DFT results

1. Au2Cu3 (R-3m, #166): PET-OMAD-S (machine-learned potential) formation energy 0.03 eV/atom
2. AlSCl (R3m, #160): HSE06+BSE binding energy of the lowest direct exciton 0.790 eV, energy of the lowest bright exciton 4.504 eV, refractive index at 589 nm with excitons 2.071
3. Mg2NiCu (Fm-3m, #225): AM05 density of states within about 0.2 eV of the Fermi level 0.424 states/eV per atom, mean Fermi velocity 7.773 10⁵ m/s
4. HfZrNi4 (P-3m1): PBEsol formation energy -0.46 eV/atom
5. ordered In0.5Al0.5P (P-4m2, #115), +1% [001] uniaxial strain: MACE-MPA-0 (machine-learned potential) energy relative to the unstrained cell 0.502 meV/atom, uniaxial stress, positive in tension 0.683 GPa
6. TiPd4Ge3 (I4/mmm, #139): BEEF-vdW formation energy -0.36 eV/atom
7. Bi8Te3 (R-3m, #166), -3% [0001] uniaxial strain: SevenNet-0+D3(BJ) (machine-learned potential) volume 33.8 Å³/atom
8. NiAgMn3 (Cm, #8): rev-vdW-DF2 calculated band gap 0.00 eV
9. ordered Hf0.5Ti0.5NbSeTe3 (P1, #1): PET-OMat-S (machine-learned potential) (remark: doubtful: it includes the strain energy of another functional's geometry) formation energy -0.68 eV/atom
10. MgCdZnPbS4 (I-4, #82): HSE06 formation energy -0.85 eV/atom
11. Na2MnS2 (Ibam, #72): PBEsol+SOC (remark: not the ground state) largest spin moment on one atom 4.134 μB, largest orbital moment on one atom, in size 0.003 μB
12. MgBeZn4S6 (Cm): HSE06 calculated smallest direct gap 3.865 eV, hole mass (harmonic mean over directions) 0.569 m_e
13. CoAg2 (I4/mmm, #139): EAM (force field) shear modulus (Hill average) 47.02 GPa, Young's modulus (Hill average) 125.9 GPa, elastic constant C11 208.0 GPa, elastic constant C12 73.23 GPa, elastic constant C13 113.5 GPa, elastic constant C33 160.1 GPa
14. GeBi2Sb2Te7 (P-3m1, #164): evGW0@r²SCAN calculated band gap 0.67 eV
15. ScAlPAs (Cm, #8): r²SCAN mean distance from the Sc site to its 4 nearest neighbours 2.682 Å
16. Nb3SnS5Se3 (P3m1, #156): r²SCAN+rVV10 formation energy -0.94 eV/atom